Calculated properties

ωB97X-V gives an intermediate of the gas-phase reaction Mo(N(CH3)2)4 + cyclo[OSiH2OSiH2] → Mo(OSiH2OSiH2N(CH3)2)(N(CH3)2)3 (singlet, with both the old and the new bonds; second reactant: a molecular model of a siloxane ring of two Si; surface modeled: silica) a Mo–N distance (bond broken in the reaction) of 2.13 angstrom, a MBO(Mo–N) for the bond broken during the reaction of 0.57, a Si–O distance (bond broken in the reaction) of 1.76 angstrom, a MBO(Si–O) for the bond broken during the reaction of 0.79, a Mo–O distance (bond formed in the reaction) of 2.34 angstrom and a Mayer bond order for the molybdenum–oxygen bond established in the course of the reaction of 0.22. ωB97X-D3(BJ) predicts that the gas-phase protolysis Mo((CH3)3CN)2(N(CH3)2)2 + HI → Mo((CH3)3CN)2(N(CH3)2)I + HN(CH3)2 has a Mo–N interatomic distance for the bond that reacts in the first reactant of 1.96 angstrom, a Mayer bond order in reactant 1 of the Mo–N bond involved in the reaction of 0.81, a q_Hirshfeld(Mo) in the first reactant of 0.76 e, a length of the hydrogen–iodine bond that reacts in the second reactant of 1.61 angstrom and a Mayer bond order of the reacting H-I bond in the second reactant of 0.99.